Crystal; Symmetry; Theory; Result
Rb4AgCd3F12; Im-3m; r2SCAN; "electric field gradient Vzz at Rb 0.65 ×10²¹ V/m²; Rb-site field-gradient asymmetry parameter 0.93; magnitude of CQ(Rb) 2.10 MHz; highest ν_NQR(Rb) 1.19 MHz; electric field gradient Vzz at Ag 26.7 ×10²¹ V/m²; Ag-site field-gradient asymmetry parameter 0.00"
Sr7Ni; C2/c, No. 15; r2SCAN; ΔHf 0.00 eV atom⁻¹